Calculated properties

We ran HSE06 on AuCu3-type YTl3 (space group Pm-3m, No. 221) (r2SCAN lattice parameters and atomic positions) and found that its ρ₀λ product (constant mean free path approximation) is 11.5 ×10⁻¹⁶ Ω m². When the elementary step CH2CCH* → CH2C* + CH* on TiN(100) with mixed N/Ti termination is calculated with RPBE//rev-vdW-DF2, the transition-state energy relative to the adsorbed reactant is 2.30 eV. When the reaction SiH2I2* → SiH2I* + I* on Si-terminated C54-TiSi2(111) is calculated with r2SCAN+rVV10//rev-vdW-DF2 (remark: the same calculation in rev-vdW-DF2 missed its lab check; it probably has a faster way to split), the energy of the activated complex relative to the reactant in the gas phase is -0.09 eV. When interstitial K in a-C:H (36 at.% H) (charge state +1, averaged over cells) is calculated with r²SCAN (remark: the glass is a bond-switching model), the K Bader charge, transition-state configuration of migration is 0.83 e, the N↑ − N↓ at the saddle point of migration is 0 μB, the nearest-neighbour distance of K at the migration saddle point is 2.19 angstrom and the glass strain energy at the top of the migration barrier is 0.44 eV.